First-principles data

Formula	System	Functional	Remark	⁶⁷Zn quadrupole coupling C_Q (eQV_zz/h) [MHz]
InGaZnO4 in a low-density amorphous state at 5.24 g/cm³	Zn atom (bonded to 3 O at 1.85 to 1.91 Å), no defects, quench #1	r²SCAN with semicore states	such values missed their lab check; a learned potential made the glass	54.0